Compound	Space group	Case	Method	Average Ca 2p3/2 binding energy in the initial-state approximation [eV]	Largest initial-state Ca 2p3/2 core-level shift between any two sites [eV]
Ca1 Ge1	Cmcm	element: Ca	r2SCAN, initial state alone	345.41	0.00